First-principles data

Br6SrTh (space group R-3), (0001) biaxial strain, ε = -1% by DFT (r2SCAN) => mean atomic volume 37.6 A^3/atom
Ir3Mg (space group Imm2), (001) biaxial strain, ε = -1.5% by DFT (r2SCAN) (remark: without LO-TO splitting) => maximum zone-center phonon frequency (no LO-TO splitting) 361 cm-1
InNi5 (space group C2/m) by DFT-PBEsol => min. optical phonon freq. at Γ (imag. as negative) 109.0 cm-1
sodium ozonide (NaO3) (space group P2_1), pressure: 5 GPa by DFT (r2SCAN) (remark: doubtful: two programs disagree under PBEsol) => length of lattice vector c 6.166 angstrom
AgLi2S4Sb (space group I-42m) by optB88-vdW => CBM effective mass 0.28 m_0
hcp rhodium by DFT (LDA) => single-crystal elastic constant C13 219.0 GPa, single-crystal elastic constant C33 539.6 GPa, single-crystal elastic constant C44 88.68 GPa, Poisson's ratio (Voigt–Reuss–Hill average) 0.326, longitudinal wave velocity of the polycrystalline aggregate 6.131 km s⁻¹, shear sound speed (polycrystalline) 3.113 km s⁻¹ [measured: Rh (Fm-3m): longitudinal speed of sound 6 km/s, transverse speed of sound 3470 m/s; Rh (fcc, Fm-3m): Poisson's ratio 0.26 (293 K)]
IrMo2Rh (space group P4/mmm), (001) biaxial strain, ε = +1.6% by DFT (r2SCAN) => min. optical phonon freq. at Γ (imag. as negative) 115.1 cm-1
MgGeN2 (space group R-3m), -1.5% biaxial strain in the (10-10) plane by DFT-PBEsol => total energy per atom referenced to zero strain 6.373 meV per atom, mean in-plane normal stress in the tension-positive convention -7.290 GPa
ordered MgMnSe0.5Te1.5 (space group P-4m2) by r2SCANh (remark: not the ground state) => net magnetic moment μ 1.25 μB/atom
MgSe (space group P42/mnm) by WC => E_f -1.20 eV per atom [measured: MgSe (phase not stated): formation enthalpy -272.9 kJ/mol]
CuAgCoBr4 (space group I-4), +3% uniaxial strain along [110] by hybrid DFT (HSE06) => computed band gap E_g 3.08 eV
C2CsO2 (space group C2/m), uniaxial [010] strain of -2.4% by MACE-MPA-0 (machine-learned potential) => mean atomic volume 20.0 A^3/atom
SeTe5Zn6 (space group P3m1) by DFT (r2SCAN) => min. optical phonon freq. at Γ (imag. as negative) 27.25 cm-1, κ_l,avg (300 K) 9.223 W/(m·K), lattice thermal conductivity perpendicular to the c axis at 300 K 10.00 W/(m·K), Tr(κ_L)/3 at 300 K with zero isotopic mass variance 9.532 W/(m·K)
CuPd2Sn2 (space group C2/m) by hybrid DFT (HSE06) => computed band gap E_g 0.00 eV
TlRhF6 (space group R-3) by DFT-PBEsol => B_0 35 GPa
BrCaCl5MgTl2 (space group P1), pressure: 3 GPa by hybrid DFT (HSE06) => computed band gap E_g 4.47 eV
ordered NaIn0.5Ga0.5Te2 (space group I-4) by AK13 => m_h* (harmonic average over directions) 0.858 m_0
Hg3BeSeTe3 (space group Pmm2) by MN15 => computed E_g^dir 1.683 eV
CoCuNi2 (space group R-3m) by hybrid DFT (HSE06) => mean atomic volume 11.2 A^3/atom
MgPb2SnTe4 (space group P2/m) by DFT-PBEsol => B_0 46 GPa
Cs2Pd2PtSe4 (space group Fmmm), (010) biaxial strain, ε = -1.5% by DFT-PBEsol => computed E_g^dir 1.207 eV
Ag3Sn (space group Pmm2) by DFT-PBEsol (remark: doubtful: the k-mesh, or the interpolation on it, may be too coarse) => DOS within ~0.2 eV of E_F 0.291 states/eV per atom
La3CuAl3Si2 (space group P-62m) by DFT (LDA) => DOS within ~0.2 eV of E_F 0.518 states/eV per atom
ordered HgS0.25Se0.5Te0.25 (space group R3m) by Stillinger-Weber (force field) => mean atomic volume 28.6 A^3/atom